Calculated properties

r²SCAN+rVV10 gives tetrakis(dimethylamido)hafnium adsorbed on a full inhibitor layer of 2,2,6,6-tetramethyl-3,5-heptanedione (enol) (bound by Hthd + NH2* → C11H19O2* + NH3; 1.7 per nm²), less one molecule per cell, on amorphous Si3N4 with 4.3 NH2 and 4.3 NH per nm² (1.16 nm² cell) (remark: not checked against measurements; one patch of a glass that a learned potential made; the reference layer relaxed to a lower form; the slab has a lower form) an adsorption energy for molecular (undissociated) adsorption, negative if favourable of -1.05 eV. optB88-vdW//r²SCAN+rVV10 gives bis(cyclopentadienyl)ruthenium adsorbed on a full inhibitor layer of butanethiol (bound by BuSH → C4H9S* + ½ H2; 5.6 per nm²), less one molecule per cell, on bare TiN(100) slab (surface cell area 1.78 nm²) (remark: not checked against measurements; the reference layer relaxed to a lower form) an adsorption energy for molecular (undissociated) adsorption, negative if favourable of -0.66 eV. HSE06-D3(BJ)//r²SCAN+rVV10 predicts that ethanethiol adsorbed on amorphous Al2O3 with 7.2 OH/nm² (surface cell area 1.11 nm²) (remark: not checked against measurements; one patch of a glass that a learned potential made; the slab has a lower form) has an adsorption energy for molecular (undissociated) adsorption, negative if favourable of -0.89 eV. ωB97M-V//r²SCAN+rVV10 gives Hf(NO3)4 adsorbed on a full inhibitor layer of acetic acid (bound by AcOH + OH* → C2H3O2* + H2O; 3.4 per nm²), less one molecule per cell, on amorphous SiO2 with 4.1 OH/nm² (surface cell area 1.45 nm²) (remark: not checked against measurements; one patch of a glass that a learned potential made; the slab has a lower form) an adsorption energy for molecular (undissociated) adsorption, negative if favourable of -1.50 eV. rev-vdW-DF2//r²SCAN+rVV10 gives acetylacetone (enol) adsorbed on Pt (111), bare (surface cell area 1.07 nm²) (remark: this method missed its lab check on desorption; its electronic state is in doubt) an adsorption energy for molecular (undissociated) adsorption, negative if favourable of -1.10 eV. rev-vdW-DF2//r²SCAN+rVV10 gives H2O adsorbed on a full inhibitor layer of acetylacetone (enol) (bound by Hacac → C5H7O2* + ½ H2; 3.3 per nm²) on Mo (110), bare (surface cell area 1.54 nm²) (remark: r2SCAN+rVV10 missed its lab check on layers' densities and losses; includes a rearrangement of the surface; the reference surface relaxed to a lower form) an adsorption energy for molecular (undissociated) adsorption, negative if favourable of -0.17 eV. r²SCAN+rVV10 predicts that tetrakis(tert-butoxo)hafnium adsorbed on a full inhibitor layer of butanal (bound by butanal → C4H7O* + ½ H2; 4.0 per nm²), less one molecule per cell, on W (110), bare (surface cell area 1.48 nm²) (remark: not checked against measurements) has an adsorption energy for molecular (undissociated) adsorption, negative if favourable of -1.15 eV. rev-vdW-DF2//r²SCAN+rVV10 predicts that acetic acid adsorbed on amorphous TiO2 with 4.1 OH per nm² (1.46 nm² cell) (remark: not checked against measurements; one patch of a glass that a learned potential made) has an adsorption energy for molecular (undissociated) adsorption, negative if favourable of -1.17 eV. rev-vdW-DF2//r²SCAN+rVV10 gives Hf(NO3)4 adsorbed on a full inhibitor layer of acetic acid (bound by AcOH → C2H3O2* + ½ H2; 6.7 per nm²), less one molecule per cell, on Cu (111), bare (surface cell area 1.48 nm²) (remark: not checked against measurements) an adsorption energy for molecular (undissociated) adsorption, negative if favourable of -0.62 eV. rev-vdW-DF2//r²SCAN+rVV10 gives (cyclopentadienyl)tris(dimethylamido)hafnium adsorbed on a full inhibitor layer of trichloro(propyl)silane (bound by Si(nPr)Cl3 → SiC3H7Cl* + 2 Cl*; 1.3 per nm²) on Ru (0001), bare (surface cell area 1.57 nm²) (remark: not checked against measurements) an adsorption energy for molecular (undissociated) adsorption, negative if favourable of -2.30 eV. r²SCAN+rVV10 predicts that dichlorobis(cyclopentadienyl)hafnium adsorbed on a full inhibitor layer of butanethiol (bound by BuSH + OH* → C4H9S* + H2O; 3.3 per nm²) on amorphous HfO2 with 6.7 OH/nm² (surface cell area 1.19 nm²) (remark: not checked against measurements; one patch of a glass that a learned potential made) has an adsorption energy for molecular (undissociated) adsorption, negative if favourable of -0.83 eV.